near-interfacial V_O in an amorphous HfO$_{2}$/In$_{2}$O$_{3}$ bilayer, both layers amorphous, distance to interface 2 = 0.7 Å, in a-HfO$_{2}$, nearest neighbors 2 × Hf, 2 × In by TASK (remark: one site in one model; one charge is only metastable; a nearby site is lower; a lower state of another sort isn't counted; not converged with the cell's size; a lower structure may be missing; the same calculation in HSE06 missed its lab check) => (+2/0) charge transition level above the a-In$_{2}$O$_{3}$ VBM 3.09 eV